DFT results

formula & space group & case & theory & remark & ¹⁷⁷Hf Fermi contact hyperfine interaction [MHz] & axial hyperfine constant b of hafnium-177 with A∥ = a + 2b [MHz] \\
\hline
monoclinic HfO2 & P21/c & interstitial F next to interstitial H, charge +1, spin 1/2, about C1 symmetry, nucleus: Hf with 7 O at 2.05 to 2.32 Å and 1 F at 2.22 Å, 2.21 Å from the atom with the most spin & DD-PBE0 on HSE06 geometries & the isotropic part lacks core polarization & -8.36 & 0.96 \\